{"formula": "tetragonal Ti₂WAl₂", "sg": "P4/mbm, no. 127", "xc": "PET-MAD-S 1.6 (machine-learned potential)", "remark": "without LO-TO splitting", "maximum zone-center phonon frequency (no LO-TO splitting) [cm⁻¹]": 505}
{"formula": "Ga8As3Sb5", "sg": "P3m1", "case": "+2.25% shear strain between [11-20] and [1-100]", "xc": "GGA-PBEsol", "theoretical VBM–CBM gap [eV]": 0.00}
{"formula": "tetragonal CsAlF₄", "sg": "P4/mmm, no. 123", "xc": "GGA-PBEsol", "average electronic part of the relative permittivity": 2.278, "static refractive index n(0) averaged over directions": 1.509, "birefringence Δn (ne − no)": -0.028}
{"formula": "tetragonal CuIn₅", "sg": "P4/mmm, no. 123", "xc": "BEEF-vdW", "mean atomic volume [Å^3/atom]": 25.4}
{"formula": "Ga4Al3In3P4Sb6", "sg": "Cm", "xc": "HSEsol", "theoretical VBM–CBM gap [eV]": 0.57}
{"formula": "KFeO6I", "sg": "P312", "case": "at 5 GPa", "xc": "HSE", "net magnetic moment μ [μB/atom]": 0.22}
{"formula": "1T-NbSe2", "sg": "P-3m1", "xc": "rVV10", "single-crystal elastic constant C13 [GPa]": 18.74, "single-crystal elastic constant C33 [GPa]": 53.18, "single-crystal elastic constant C44 [GPa]": 15.32, "Poisson's ratio from the Hill-averaged bulk and shear moduli": 0.244}
{"formula": "monoclinic CH₆N₄O₄", "sg": "P2₁/c, no. 14", "case": "at 4 gigapascals", "xc": "rVV10", "remark": "doubtful", "direction-averaged hole mass mh (harmonic mean) [m_e]": 2.195}
{"formula": "Sr2MgAg4Ga3", "sg": "P-4m2", "xc": "PET-OMAD-S (machine-learned potential)", "formation energy per atom [eV/atom]": -0.31}
{"formula": "monoclinic C₄H₉NO₄Se", "sg": "Pc, no. 7", "case": "biaxially strained by +1.6% in the (001) plane", "xc": "PET-OMat-S+D3(BJ) (machine-learned potential)", "mean atomic volume [Å^3/atom]": 9.8}
{"formula": "monoclinic ordered SnSe₀.₅Te₀.₅", "sg": "P2₁/m, no. 11", "xc": "LDA", "theoretical VBM–CBM gap [eV]": 0.00}
{"formula": "Hf2MnAu9", "sg": "P4/mmm", "xc": "r²SCAN", "net magnetic moment μ [μB/atom]": 0.41}